{"compound": "clean Rh(111)", "system": "surface Rh atom (bonded to H and 9 Rh, and to C of the adsorbate; level with the adsorbate-free surface's top heavy atom; one of 2 alike) beside reacted GaEt3 (split into C2H5Ga (on Rh) and 2 × C2H5 (on Rh)), adsorbed at a surface density of 1.01 × 10¹⁴ per cm²", "method": "r2SCAN ΔSCF on r2SCAN+rVV10 geometries", "remark": "its lab check passed, but had no case like this; other products may be lower", "core-level Rh 3d5/2 binding energy (from the Fermi level, calibrated to one measured line) [eV]": 306.97, "core-level Rh 3d5/2 binding-energy shift (relative to the substrate's own line) [eV]": -0.24, "initial-state part of the Rh 3d5/2 shift (relative to the substrate's own line) [eV]": -0.33, "final-state (screening) part of the Rh 3d5/2 shift (relative to the substrate's own line) [eV]": 0.09}